Simulation summary

amorphous 10:1:1 indium-gallium-zinc oxide, In atom (bonded to 6 O; 2.76 Å from the defect) at interstitial H (charge -1; as a hydroxyl; nearest metals In at 2.6 Å, In at 2.6 Å, In at 2.7 Å, In at 2.8 Å and In at 3.1 Å) by HSE06 on r2SCAN geometries (remark: such values missed their lab check, which had only other elements; a learned potential made the glass; it may ionize in a larger cell; metals trap two of the electrons, and in HSE06 such forms are almost never as stable as charge +1) → quadrupole coupling C_Q of ¹¹⁵In -109 MHz
trigonal α-quartz SiO2 (0001), bare and siloxane-reconstructed, then loaded with HF at 4.9 per square nanometre, recoil ejection of Si(OH)2 from the surface, centre-of-mass kick of 19.47 eV on Si(OH)2 along the outward normal, anchored by 2 Si-O bonds, Si 1.32 Å under the highest atom, 1.44 nm² cell, 0 K, one trajectory, fragment defined as the kicked atoms plus attached ligands, excluding any that came off by r2SCAN molecular dynamics → rise of the departing fragment (at 110.17 fs) 3.50 Å, rise of the departing fragment (at 140.72 fs) 4.01 Å, rise of the departing fragment (at 176.39 fs) 4.51 Å
adsorbate-free Rh(111), band of the C-H stretch of CH2 bonded to C and two Rh (the lower in wavenumber of 2 such; one mode per cell) at the reacting site before the step Et* + H* → C2H6 (earlier: C2H6 dissociates at a bond to H), supercell cross-section 1.0 nm² by rev-vdW-DF2 (remark: such values missed their lab check in r2SCAN+rVV10) → harmonic wavenumber 2281 cm-1
interstitial O2 molecule in 4:1:1 amorphous In-Ga-Zn oxide (ratio In:Ga:Zn) by hybrid DFT (HSE06) (remark: a learned potential made the glass; not checked against measurements; it may sooner change its charge at most sites; a lower hop is often missed; one hop doesn't show how mobile it is; the sites that gave a value needn't be typical) → standard deviation over sites beside voids of the lowest single-hop barrier (charge 0, O2 moves to another place) 0.88 eV
polar Pca2₁ Hf0.5Zr0.5O2 with cation-site La and anion-site Cl fractions of 6.25% and 3.12% respectively, zero stress, one Hf15Zr15La2O62Cl2 SQS supercell, coherent switching, oxygen moving across the cation planes, Pbcm pathway by DFT (PBEsol) (remark: not checked against measurements) → switching barrier 106.9 meV per formula unit, energy of the reversed state relative to the start, with the dopants left in place 10.6 meV per formula unit, spontaneous polarization (half the charge switched along c) 59.6 μC/cm²
Ga interstitial near the amorphous Al2O3/amorphous InGaZn4O7 interface, 0.2 Å into the amorphous Al2O3 from interface 1, bonded to 4 O at charge +3, bonded to 3 O + 2 Zn at charge +1, Fermi level at the VBM of amorphous InGaZn4O7, against α-Ga by HISS (remark: one site in one model; a hybrid's energy for a metal is a doubtful reference; not checked against measurements) → formation energy (charge +1) -2.16 eV
niobium boride (NbB2) [P6/mmm, no. 191], chlorine at an interstitial site, energetically preferred site, Cl with 1 neighboring B by DFT (r2SCAN) (remark: the real crystal is probably full of vacancies, unlike this ideal one) → Bader charge of Cl -1.00 e, Bader volume of Cl 12.2 Å³
otherwise H-covered 3C-SiC(001)-2×1, reaction SiH4(g) → SiH3* + H* (dissociative adsorption) at the two atoms of one dimer (bare Si and bare Si), 1.52 nm² cell by rev-vdW-DF2//r2SCAN+rVV10 (remark: not checked against measurements) → adsorption energy before reaction (negative if bound) -0.44 eV, reaction energy (from the separated reactants to the product) -2.78 eV
gallium nitride (GaN), molybdenum at an interstitial site, charge +3, spin 3/2, about Cs symmetry, nucleus: Ga with 4 N at 1.94 to 1.96 Å, 3.89 Å from the atom with the most spin by DD-PBE0 on HSE06 geometries → quadrupole coupling eQVzz/h of ⁶⁹Ga 10.6 MHz, net spin on the atom (in its Voronoi cell) 0.012 electrons
magnesium oxide (MgO), cobalt replacing magnesium, total magnetic moment 1 μB for q = +2 and 0 μB for q = +1 by hybrid DFT (HSE06) (remark: the spin is unsure) → mass-weighted displacement ΔQ between the charge states (+2/+1) 0.97 amu^½ Å, largest displacement of an atom between the charge states (+2/+1) 0.06 Å
p(2×2) buckled-dimer reconstruction of clean Ge(100), band of the rock of CH3 bonded to N (mixed with the antisymmetric N-C stretch of CH3 bonded to N; the 3rd highest in wavenumber of 3 such; 7 modes per cell) at the reacting site after the step Hf(NMe2)4 → Hf(NMe2)3* + NMe2*, supercell cross-section 1.3 nm² by DFT (PBEsol) (remark: not checked against measurements; another conformer than in r2SCAN+rVV10; the product may have lower forms) → infrared intensity (per cell, field normal to the surface) 0.6 km/mol
excess helium atom in a-MoN, avg. over cells, w/o ZPE by RPBE on rescaled r2SCAN geometries (remark: not checked against measurements; an unconverged hop may be higher; the chain of hops may not join up in DFT; a lower path may have been missed; for H in metallic glasses such barriers are mostly above the measured ones; a learned potential made the glass) → activation energy of permeation (per atom, from He gas) 3.97 eV, activation energy of diffusion 2.82 eV
pristine β-Ga2O3(010), W atom (in F5W; bonded to 5 F, and to 2 O of the surface) of reacted WF6 (split into F5W (on Ga and O) and F (on Ga)), adsorbate coverage of 0.73 per nm² by HSE06 ΔSCF on r2SCAN+rVV10 geometries (remark: its lab check passed, but had no case like this; the surface is metastable, as it has a lower form; its calibration, in a metal, may not carry over; other products may be lower; less sure, as electrons probably drifted into a level that the hole pulls down; functionals disagree widely; less sure for a transition metal in a compound) → core-level W 4f7/2 binding energy (from the vacuum level of the adsorbate-free surface, calibrated to one measured line) 43.40 eV
nitrided SiO2 layer on (11-20)-oriented 4H-SiC, interstitial H (charge -1; 3.5 Å into the amorphous SiO2 from the interface; nearest its centre are H at 0.0 Å, Si at 1.5 Å and O at 2.2 Å) in a stack by PBEsol on HSE06 geometries (remark: atoms' shifts narrowly missed their lab check; one small model of the interface) → initial-state O 1s binding-energy shift caused by the defect (one atom 3.2 Å from the defect's centre, the lower in value of 2 sorts there) -1.72 eV, initial-state O 1s binding-energy shift caused by the defect (one atom 3.2 Å from the defect's centre, the higher in value of 2 sorts there) -0.81 eV, initial-state O 1s binding-energy shift caused by the defect (one atom 3.3 Å from the defect's centre) -0.59 eV, initial-state O 1s binding-energy shift caused by the defect (one atom 3.4 Å from the defect's centre) -0.37 eV, initial-state O 1s binding-energy shift caused by the defect (one atom 3.5 Å from the defect's centre) -0.49 eV, initial-state Si 2p binding-energy shift caused by the defect (one atom 3.6 Å from the defect's centre) -0.61 eV
Al on In's site near the interface of amorphous Al2O3 on amorphous In3GaZn2O8, 0.1 Å into the amorphous Al2O3 from interface 1 by TASK (remark: one site in one model; one charge is only metastable; the glass itself may hold the carrier; involves a charge at which the stack's own anions bond to each other; the same calculation in HSE06 missed its lab check) → transition level above valence band of amorphous In3GaZn2O8 (+2/+1) -0.20 eV, transition level above valence band of amorphous In3GaZn2O8 (+2/0) -0.23 eV
RuAl/Hf0.5Zr0.5O2/RuAl capacitor (polar Pca2_1 (001) film, (110) electrodes, short-circuited), 8 cation planes thick, ordered alloy, CsCl-type RuAl strained to fit the film, abrupt single-domain model, polarization counted from cubic fluorite, with 1/2 F added for each outermost cation at its top interface by LDA on r2SCAN+rVV10 geometries (remark: not checked against measurements) → difference between the polarities in the two interfaces' mean electron barrier (polarized up minus down) 0.26 eV, energy difference between the polarities (polarized up minus down) -0.36 J/m²